Simulation summary

HSEsol gives YAl2N3 in C2/c a calculated minimum direct band gap of 3.163 eV.
PBEsol+D3(BJ) gives rhombohedral RbGeI3 in R3m (ε_biax = -1.5% in the (10-10) plane) (remark: doubtful: the gap is so narrow that the bands may be crossed or inverted) a calculated minimum direct band gap of 0.127 eV.
r2SCANh gives SnO2 in P4_2/nmc a calculated minimum direct band gap of 2.428 eV. When SnO2 (P42/mnm) is measured, the band gap is 3.7 eV (n-type).
r²SCAN gives Sr2Hf2O5Te in I422 (P = 2 GPa) a calculated minimum direct band gap of 2.183 eV.